Within DFT (r2SCAN), an H atom (neighbours Ga at 2.11 Å (which has 4 O); nearest O at 2.28 and 2.28 Å) with the most spin in its sphere at interstitial H (charge 0; as H on metal; nearest metals Ga at 2.1 Å, Ga at 2.5 Å, In at 2.5 Å, Ga at 2.6 Å and Ga at 3.1 Å) in amorphous In-Ga oxide (In:Ga = 1:2) (remark: a learned potential made the glass; this form is never the stable one in HSE06) is found to have a s-like net spin within the atom's PAW radius of 0.324 electrons.